Task: estimate the DFT-r2SCAN result for Na3ThP3O11(010) surface [P-1, no. 2] (O-terminated, with half a plane of Na and O beneath).
Answer: outer atoms move out from slab middle (O) -0.26 Å

Q: What does r2SCAN+rVV10 give for GeSb2Se4 [R-3m, no. 166]?
A: The energy above hull is 30 meV/atom, the cohesive energy is 3.17 eV/atom, the density is 5.85 g/cm³ and the formation energy with spin-orbit coupling is -0.239 eV/atom.